PBEsol run on SrLaPd4As4 [Cmmm] finished: DOS within ~0.4 eV of EF = 0.379 states/eV per atom, ΔH_mix relative to SrPd2As2 (I4/mmm) and LaPd2As2 (I4/mmm) = 2.469 meV/atom, arithmetic mean of the Voigt and Reuss shear moduli = 40.02 GPa, polycrystalline Young's modulus (Hill) = 106.7 GPa, ω_max(Γ) of the simulation cell = 235.6 cm⁻¹, ν_VRH = 0.333
LDA run on germanium arsenide [I4mm] finished: DOS within ~0.4 eV of EF = 0.269 states/eV per atom
LDA run on TiMoTe4 [Pmmn], on the lattice of ZrMoTe4 finished: DOS within ~0.4 eV of EF = 0.771 states/eV per atom
WC run on ordered W0.5Mo0.5Pt2 [P4/mmm] finished: DOS within ~0.4 eV of EF = 0.708 states/eV per atom
r2SCAN+D4 run on MgGaP [P4/nmm] finished: DOS within ~0.4 eV of EF = 0.308 states/eV per atom
HSE06 run on Zn2Ge [Fm-3m] finished: DOS within ~0.4 eV of EF = 0.155 states/eV per atom, ω_max(Γ) of the simulation cell = 191.2 cm⁻¹
optB88-vdW run on WCu4 [C2/m] finished: DOS within ~0.4 eV of EF = 0.448 states/eV per atom
HSE06 run on Ce6Ga2ON [Fm-3m] finished: DOS within ~0.4 eV of EF = 0.413 states/eV per atom, spin polarization near EF = 6.44 %, maximum site-projected spin moment = 0.949 μ_B
r2SCAN+D3(BJ)-ATM run on TaZr4TiN6 [P4mm] finished: DOS within ~0.4 eV of EF = 0.356 states/eV per atom
PBEsol run on Al2Zr2O7 [Fd-3m] finished: DOS within ~0.4 eV of EF = 0.251 states/eV per atom
LDA run on ordered Hf0.5Zr0.5TaV2Ge2 [I4mm] finished: DOS within ~0.4 eV of EF = 0.476 states/eV per atom
LDA run on MnAgAu2S4 [I-42m] finished: DOS within ~0.4 eV of EF = 0.528 states/eV per atom, spin polarization near EF = 33.24 %, maximum site-projected spin moment = 1.750 μ_B
optB86b-vdW run on InCoCu2Sn8 [I4/mmm] finished: DOS within ~0.4 eV of EF = 0.548 states/eV per atom
rSCAN run on HfPd2Pt [P4/mmm] finished: DOS within ~0.4 eV of EF = 0.321 states/eV per atom
PBEsol+U run on GdCo2IrPt2 [Imma] finished: DOS within ~0.4 eV of EF = 1.268 states/eV per atom, spin polarization near EF = -34.66 %, maximum site-projected spin moment = 6.852 μ_B
HSE06 run on Ca2CoNiN2 [Pmmm] finished: DOS within ~0.4 eV of EF = 0.329 states/eV per atom
MS0 run on ZrMoS2SeTe [P1] finished: DOS within ~0.4 eV of EF = 0.528 states/eV per atom
r²SCAN run on Pd2GaAl2 [C2/m] finished: DOS within ~0.4 eV of EF = 0.226 states/eV per atom
PBEsol run on Fe6Ga3Al2V [Immm] finished: DOS within ~0.4 eV of EF = 0.990 states/eV per atom, spin polarization near EF = -41.92 %, arithmetic mean of the Voigt and Reuss shear moduli = 109.3 GPa, polycrystalline Young's modulus (Hill) = 279.3 GPa, ω_max(Γ) of the simulation cell = 365.9 cm⁻¹, maximum site-projected spin moment = 0.558 μ_B
HSE12 run on rock-salt tin arsenide [Fm-3m] finished: DOS within ~0.4 eV of EF = 0.259 states/eV per atom
WC run on ordered CdSn0.5Ge0.5As2 [I-42m] finished: DOS within ~0.4 eV of EF = 0.185 states/eV per atom
r2SCAN+rVV10+SOC run on ordered MgAl2.5In0.5 [C222] finished: DOS within ~0.4 eV of EF = 0.360 states/eV per atom, ΔH_mix relative to MgIn3 (I4/mmm) and MgAl3 (I4/mmm) = 41.50 meV/atom
LDA run on Co2NiAl3 [P4/mmm] finished: DOS within ~0.4 eV of EF = 0.546 states/eV per atom
PBEsol+SOC run on Fe5Co [P-62m] finished: DOS within ~0.4 eV of EF = 1.399 states/eV per atom, ΔE_mix vs. P63/mmc Co and P63/mmc Fe = 20.87 meV/atom
TM run on YMgPt2Sb2 [P-4m2] finished: DOS within ~0.4 eV of EF = 0.325 states/eV per atom, ΔH_mix relative to MgPtSb (F-43m) and YPtSb (F-43m) = 36.35 meV/atom
PBEsol run on Al6AsPS4 [C2/m], on the lattice of Sc6AsPS4 finished: DOS within ~0.4 eV of EF = 0.283 states/eV per atom
r²SCAN run on TaVIr2O8 [Immm], -1% biaxial strain in the (001) plane finished: DOS within ~0.4 eV of EF = 0.305 states/eV per atom, spin polarization near EF = 23.31 %, maximum site-projected spin moment = 1.027 μ_B, E(ε) − E(0) = 4.847 meV/atom, mean in-plane stress σ∥ (positive = tensile) = -7.328 GPa
r²SCAN run on Nb2TiSnS8 [P-1], -1.5% uniaxial strain along [001] finished: DOS within ~0.4 eV of EF = 0.425 states/eV per atom
optPBE-vdW run on super-Cmcm indium antimonide finished: DOS within ~0.4 eV of EF = 0.435 states/eV per atom
HSE06 run on Mg4CoPt3Sb4 [P-43m] finished: DOS within ~0.4 eV of EF = 0.365 states/eV per atom, arithmetic mean of the Voigt and Reuss shear moduli = 44.38 GPa, polycrystalline Young's modulus (Hill) = 116.5 GPa, ω_max(Γ) of the simulation cell = 274.6 cm⁻¹, ΔH_mix relative to MgCoSb (F-43m) and MgPtSb (F-43m) = -13.89 meV/atom, ν_VRH = 0.312
PBEsol run on Au [Cmcm] finished: DOS within ~0.4 eV of EF = 0.283 states/eV per atom, ω_max(Γ) of the simulation cell = 149.6 cm⁻¹
HSE06 run on MgSn2As2 [C2/m] finished: DOS within ~0.4 eV of EF = 0.231 states/eV per atom